First-principles data

Within r2SCAN+rVV10, the reaction C2H5* + H2O → C2H6O + H* at a full inhibitor layer of iodoethane (bound by EtI → C2H5* + I*; 1.7 per nm²) on amorphous HfO2 with 6.7 OH per nm² (1.19 nm² cell) (remark: one patch of a glass that a learned potential made) is found to have a d_TS(C–O) of the bond formed in the reaction of 1.96 Å, a H-O distance at the transition state (a bond that the reaction forms, shorter of two) of 1.75 Å, a H-O distance at the transition state (a bond that the reaction forms, longer of two) of 3.59 Å, an O-H interatomic distance at the TS geometry (shorter of two bonds broken in the reaction) of 0.97 Å, a longer of the two scissile O–H bond lengths in the TS geometry of 0.99 Å and a d_TS(C–O) of the bond cleaved in the reaction of 2.07 Å.